* Tl4SiO4 (space group I-4): HSE06 under pressure (with r2SCAN's cells and pressures) HSE06 volume deformation potential of the minimum direct band gap 3.93 eV
* SmCuZnAs$_{2}$ (space group P3m1, no. 156): HSE06 under pressure (with r2SCAN+U's cells and pressures) (remark: 4f levels left out) HSE06 volume deformation potential of the minimum direct band gap -1.25 eV
* Rb$_{2}$K$_{4}$CdP$_{2}$Te (space group P4/mmm, no. 123): HSE06 under pressure (with r2SCAN's cells and pressures) HSE06 volume deformation potential of the minimum direct band gap -2.32 eV
* CaCd$_{2}$P$_{2}$ (space group P$\bar{3}$m1, no. 164): HSE06 under pressure (with r2SCAN's cells and pressures) HSE06 volume deformation potential of the minimum direct band gap -3.82 eV